First-principles data

In2Ga2SSe3, nanosheet, +0.75% in-plane biaxial strain by DFT-PBEsol (remark: doubtful) → ionization potential 5.94 eV
YSc4GaN6 in Cm, -0.5% (100) biaxial strain by PET-OMat-S (machine-learned potential) → V/N 11.8 Å³/atom
SnGeSi3 in R3m, +2% equibiaxial strain in (0001), other strain components zero by DFT-PBE → DOS within ~0.2 eV of E_F 0.032 states/eV per atom, E(ε) − E(0) 9.422 meV atom⁻¹, ⟨σ_∥⟩ (tension positive) 3.000 GPa
AlGa2P2As in Imm2 by GFN1-xTB (tight binding) → lowest q = 0 optical phonon frequency ν_opt (minus sign if imaginary) 72.62 cm-1
YScNb2O8 in P1, -0.5% uniaxial strain along [010] by DFT-PBE → E(ε) − E(0) 0.221 meV atom⁻¹, uniaxial stress (tension positive) -0.986 GPa
AgNiPCl in R3m by PET-OMat-S (machine-learned potential) → formation energy per atom -0.24 eV/atom
Ga2PN in P-4m2 by PET-OMAD-S (machine-learned potential) → formation energy per atom -0.29 eV/atom
ZrC in P6_3mc, -2% (0001) biaxial strain by PET-MAD-S 1.6 (machine-learned potential) → E(ε) − E(0) 7.211 meV atom⁻¹, ⟨σ_∥⟩ (tension positive) -3.791 GPa
CdHgZnTe3 in P3m1 by Stillinger-Weber (force field) → bulk modulus 46 GPa
ScY2AlN4 in P-42m by HSE03 → calculated E_g^dir 1.740 eV
TiSnPt2S8 in C2/m by GFN1-xTB (tight binding) (remark: doubtful: it relaxed to a cell whose proportions differ from the given one's by over 8%) → calculated E_g^dir 0.524 eV
PdPt2Co3O6 in C2/m, +2.4% (001) biaxial strain by DFT-PBEsol (remark: doubtful) → DOS within ~0.4 eV of E_F 0.280 states/eV per atom
MnFeCoPd in Amm2 by DFT-PBE → longest Mn–X distance (X = first-shell neighbor) 3.146 Å
delta-AuSn in P6_3/mmc, -2% uniaxial strain parallel to [1-100] by MS2 → DOS within ~0.2 eV of E_F 0.336 states/eV per atom, ⟨v_F⟩ 11.21 10⁵ m/s
SnPtSSe3 in P3m1 by rev-vdW-DF2 → V/N 23.1 Å³/atom
Ga3Al2N5 in I-4m2, +1% uniaxial strain parallel to [100] by DFT-PBE → V/N 11.4 Å³/atom